Calculated properties

## Ti (P63/mmc), Ta on Ti's site at the top of the slip by 1/3[-12-10] on (10-10)
DFT (r2SCAN) results
remark: this method probably overstates the magnetism
magnetic moment of Ta at the site nearest the fault plane: 0.18 μB
magnetic moment of Ta far from the fault: 0.00 μB